DFT results

Within MS2, goslarite (ZnSO4·7H2O) is found to have a volume per atom of 9 Å³/atom.